Q: What does r²SCAN give for the (11-20) surface of ErBi3O6 (space group R-3) (remark: 4f levels left out)?
A: The ionization potential is 4.78 eV.

Q: What does G0W0 with spin-orbit coupling give for AgCd2InSe2S2 (space group Cm)?
A: The theoretical bandgap energy is 1.10 eV.

Q: What does r²SCANh give for Bi17Sc6O33(BO3) (space group P1, No. 1) (remark: with spin-orbit coupling)?
A: The decomposition energy (negative if stable) is 86 meV/atom.

Q: What does r²SCAN+U give for Lu2Mo4O15 (space group P21/c, No. 14)?
A: The B0 is 51 GPa.